Computed values

The (100) facet of orthorhombic Al$_2$BP$_3$ [Imm2, #44] (9.0-Å-thick slab) was studied in r²SCAN, where its E$_{vac}$ − E$_{CBM}$ equals 4.57 eV. A two-dimensional crystal of scandium oxybromide (ScOBr) was studied in N12, where its E$_{vac}$ − E$_{CBM}$ equals 4.00 eV. The (101) facet of tetragonal PdTl$_2$Br$_2$Cl$_4$ [I4/mmm, #139] (11.3-Å-thick slab) was studied in r²SCAN, where its E$_{vac}$ − E$_{CBM}$ equals 5.98 eV. A two-dimensional crystal of InSnTe (indium tin telluride) was studied in HSE06, where its E$_{vac}$ − E$_{CBM}$ equals 4.28 eV. Within HSE06, a two-dimensional crystal of hexagonal Fe$_2$Ga$_2$S$_5$ (iron gallium sulfide) [P6$_3$/mmc, #194] (thickness 1 layer) (remark: not the ground state; doubtful) is found to have an E$_{vac}$ − E$_{CBM}$ of 3.58 eV. Within BLYP, the (11$\bar{2}$0) facet of trigonal MgBe$_2$P$_2$ (magnesium beryllium phosphide) [P$\bar{3}$m1, #164] (9.1-Å-thick slab) is found to have an E$_{vac}$ − E$_{CBM}$ of 3.61 eV. The (010) facet of monoclinic aluminum telluride (Al$_2$Te$_3$) [Cc, #9] (19.0-Å-thick slab) was studied in MGGAC, where its E$_{vac}$ − E$_{CBM}$ equals 3.87 eV. Within r²SCAN, the (10-10) surface of Li4BaBi2 [R-3m] (5.6 Å film) (remark: doubtful: the cells may differ in a second way, such as a distortion that only some of them made, so their differences needn't come from the stated change) is found to have an E$_{vac}$ − E$_{CBM}$ of 2.34 eV. The (100) facet of monoclinic Ga$_3$Al$_2$P$_5$ (gallium aluminum phosphide) [C2, #5] (8.6-Å-thick slab) was studied in PBEsol, where its E$_{vac}$ − E$_{CBM}$ equals 4.05 eV. Within vdW-DF-cx, the (100) facet of orthorhombic perovskite lanthanum yttrium oxide (9.1-Å-thick slab) is found to have an E$_{vac}$ − E$_{CBM}$ of 1.82 eV. A two-dimensional crystal of monoclinic Sn$_3$Pt$_2$S$_{10}$ (tin platinum sulfide) [C2/m, #12] (thickness 1 layer) was studied in r²SCAN+D3(BJ), where its E$_{vac}$ − E$_{CBM}$ equals 4.67 eV. Within HISS+SOC, the (010) facet of monoclinic AcLaS$_4$ (actinium lanthanum sulfide) [Cm, #8] (10.3-Å-thick slab) is found to have an E$_{vac}$ − E$_{CBM}$ of 2.26 eV. Within HSE12, a two-dimensional crystal of monoclinic PdCuBr$_6$ (palladium copper bromide) [C2/m, #12] (thickness 1 layer) is found to have an E$_{vac}$ − E$_{CBM}$ of 5.74 eV. The (001) facet of orthorhombic MgB$_2$C$_2$ [Pnnm, #58] (6.9-Å-thick slab) was studied in r²SCAN, where its E$_{vac}$ − E$_{CBM}$ equals 3.61 eV. Within vdW-DF3-opt2, the (10$\bar{1}$0) facet of trigonal AlSiO$_3$ [P$\bar{3}$1m, #162] (4.1-Å-thick slab) is found to have an E$_{vac}$ − E$_{CBM}$ of 2.98 eV. A two-dimensional crystal of CoAlCl$_6$ (cobalt aluminum chloride) was studied in LDA, where its E$_{vac}$ − E$_{CBM}$ equals 5.76 eV. Experiment gives SnS (Pnma) an electron affinity of 3.65 eV (single crystal, 300 K, XPS and IPES). Within r²SCAN+rVV10, a two-dimensional crystal of orthorhombic tin monosulfide (SnS) [Cmc2$_1$, #36] (5-layer) is found to have an E$_{vac}$ − E$_{CBM}$ of 3.49 eV. The (11$\bar{2}$0) facet of trigonal Ga$_2$BP$_3$ [P3m1, #156] (3.6-Å-thick slab) was studied in PBEsol, where its E$_{vac}$ − E$_{CBM}$ equals 3.99 eV. Within HLE17, Te at the S position ($\mathrm{Te_{S}}$) (site 1 of 3) in a sheet of Pt$_2$S$_3$Se (Te doping level: 8.33%) (remark: doubtful) is found to have an E$_{vac}$ − E$_{CBM}$ of 5.62 eV. The (10$\bar{1}$0) facet of rhombohedral intermetallic Cs$_5$CuBi$_2$ [R$\bar{3}$m, #166] (5.6-Å-thick slab) was studied in r²SCAN (remark: doubtful: the run may have ended in a false, metastable or unconverged electronic or spin state), where its E$_{vac}$ − E$_{CBM}$ equals 1.60 eV. The (010) facet of monoclinic Ca$_2$ZrSnS$_6$ (calcium zirconium tin sulfide) [P2$_1$/c, #14] (3.5-Å-thick slab) was studied in PBE0@PBE, where its E$_{vac}$ − E$_{CBM}$ equals 3.45 eV. Within HSEsol+SOC, the (11$\bar{2}$0) facet of trigonal BiGaTeO$_6$ [P312, #149] (5.2-Å-thick slab) is found to have an E$_{vac}$ − E$_{CBM}$ of 4.52 eV. The (100) facet of tetragonal SrLa$_2$S$_2$F$_4$ [I4/mmm, #139] (8.0-Å-thick slab) was studied in r²SCAN, where its E$_{vac}$ − E$_{CBM}$ equals 2.26 eV. Within HSEsol, the (010) facet of monoclinic In$_2$TiF$_6$ (indium titanium fluoride) [C2/m, #12] (11.3-Å-thick slab) is found to have an E$_{vac}$ − E$_{CBM}$ of 4.27 eV.